Crystal & Space group & Case & Theory & Remark & Result & experimental value \\
\hline
CdGa₂HfO₆ & P6̄m2 & - & r2SCAN meta-GGA & - & reflectivity R(λ = 589 nm) 10.94 %; n at 589 nm 1.974; k (589 nm) 0.146; n at 193 nm 2.118; k (193 nm) 0.867 & - \\
Sn₃S & Pmm2 & - & r2SCAN meta-GGA & - & reflectivity R(λ = 589 nm) 54.97 %; n at 589 nm 2.726; k (589 nm) 3.215; n at 193 nm 0.892; k (193 nm) 2.242 & - \\
AlW₄Mo₅ & P4/mmm & - & LAK & - & reflectivity R(λ = 589 nm) 61.10 %; n at 589 nm 3.619; k (589 nm) 3.984; n at 193 nm 1.359; k (193 nm) 3.374 & - \\
Ca₃In₂O₆ & I4/mmm & - & HSE06+BSE & - & reflectivity R(λ = 589 nm) 12.71 %; n at 589 nm 2.108 & - \\
PbS & I4/mmm & - & GGA-PBEsol & - & reflectivity R(λ = 589 nm) 48.17 %; n at 589 nm 5.159; n at 193 nm 0.918; k (193 nm) 1.612 & PbS (Fm-3m): refractive index = 4.2 (at 1900 nm, 298 K) \\
CrMn3Ni2 & Amm2 & +0.8% biaxial strain in the (001) plane & GGA-PBEsol & - & reflectivity R(λ = 589 nm) 72.38 %; n at 589 nm 3.787; k (589 nm) 5.649; n at 193 nm 0.901; k (193 nm) 2.180 & - \\
AuCu2GaS4 & I-42m & +1% biaxial strain in the (001) plane & GGA-PBEsol & - & reflectivity R(λ = 589 nm) 5.131 %; n at 589 nm 1.526; k (589 nm) 0.232; n at 193 nm 2.173; k (193 nm) 1.439 & - \\
CrCo2PdN & P4/mmm & +2.4% uniaxial strain along [001], other dimensions held & r2SCAN meta-GGA & - & reflectivity R(λ = 589 nm) 52.33 %; n at 589 nm 2.885; k (589 nm) 3.019; n at 193 nm 1.500; k (193 nm) 1.819 & - \\
HfZrSi2O8 & P-42m & on the lattice of HfZrTi2O8 & HSE06 hybrid DFT & - & reflectivity R(λ = 589 nm) 12.61 %; n at 589 nm 2.102; k (589 nm) 0.000; n at 193 nm 2.443; k (193 nm) 0.219 & - \\
Lu₃FeO₆ & Cmc2₁ & on the lattice of La3FeO6 & HSE06 hybrid DFT & - & reflectivity R(λ = 589 nm) 9.929 %; n at 589 nm 1.920; k (589 nm) 0.000; n at 193 nm 2.132; k (193 nm) 0.531 & - \\
Al4GaN4As & I-4m2 & -1.5% uniaxial strain along [001] & GGA-PBEsol & doubtful & reflectivity R(λ = 589 nm) 9.164 %; n at 589 nm 1.834; k (589 nm) 0.212 & - \\
BaYCuNiO₅ & P4mm & - & GGA-PBEsol & - & reflectivity R(λ = 589 nm) 42.51 %; n at 589 nm 1.363; n at 193 nm 2.128; k (193 nm) 0.701 & - \\
pyrochlore Lu₂Os₂O₇ & - & - & r2SCAN meta-GGA & - & reflectivity R(λ = 589 nm) 16.40 %; n at 589 nm 2.359; k (589 nm) 0.070; n at 193 nm 2.670; k (193 nm) 0.776 & - \\
Sr₂ZnAg₄Ga₃ & P4̄m2 & on the lattice of Sr2MgAg4Ga3 & GGA-PBEsol & - & reflectivity R(λ = 589 nm) 77.35 %; n at 589 nm 1.067; k (589 nm) 3.818; n at 193 nm 0.825; k (193 nm) 1.617 & - \\
Ga₂Al₄As₃Bi₃ & P3m1 & - & r2SCAN meta-GGA & - & reflectivity R(λ = 589 nm) 39.15 %; n at 589 nm 4.114; k (589 nm) 0.942; n at 193 nm 1.020; k (193 nm) 2.428 & - \\
HfZrCN & P4mm & - & r2SCAN meta-GGA & doubtful: two programs disagree under PBEsol & reflectivity R(λ = 589 nm) 42.84 %; k (589 nm) 2.038 & - \\
TaRu & P4/mmm & -0.5% biaxial strain in the (100) plane & r2SCAN meta-GGA & - & reflectivity R(λ = 589 nm) 49.07 %; n at 589 nm 3.916; k (589 nm) 2.567; n at 193 nm 1.544; k (193 nm) 3.355 & - \\
TiS₂ & P6₃/mmc & - & rev-vdW-DF2 & - & reflectivity R(λ = 589 nm) 27.72 %; n at 589 nm 2.832; k (589 nm) 0.994; n at 193 nm 0.995; k (193 nm) 1.810 & TiS2 (P-3m1): refractive index = 3.79 (at 589 nm, only one index listed) \\
LaTiAl2O6 & P-3m1 & - & GGA-PBEsol & - & reflectivity R(λ = 589 nm) 13.26 %; n at 589 nm 2.143; k (589 nm) 0.069; n at 193 nm 2.257; k (193 nm) 0.936 & - \\
SnMoSe4 & Cm & at 2 GPa & r2SCAN+rVV10 & - & reflectivity R(λ = 589 nm) 44.52 %; n at 589 nm 2.813; k (589 nm) 2.396; n at 193 nm 1.382; k (193 nm) 2.562 & - \\
Ca2HfNbSe6 & P4/mmm & - & SOGGA & - & reflectivity R(λ = 589 nm) 36.08 %; n at 589 nm 2.421; k (589 nm) 1.857; n at 193 nm 1.569; k (193 nm) 1.697 & - \\
NiAg₈ & I4/mmm & +4.5% shear strain between [001] and [100] & r2SCAN meta-GGA & - & reflectivity R(λ = 589 nm) 83.14 %; n at 589 nm 0.928; k (589 nm) 4.279; n at 193 nm 0.972; k (193 nm) 1.406 & - \\
NaAu3ZrSe2S2 & Cmm2 & - & HSE06 hybrid DFT & - & reflectivity R(λ = 589 nm) 22.40 %; n at 589 nm 2.783; k (589 nm) 0.187; n at 193 nm 1.815; k (193 nm) 1.257 & - \\
VSn2TaTe7Se & Pm & at 2 GPa & rev-vdW-DF2 & - & reflectivity R(λ = 589 nm) 49.35 %; n at 589 nm 2.918; k (589 nm) 2.774; n at 193 nm 1.145; k (193 nm) 2.082 & - \\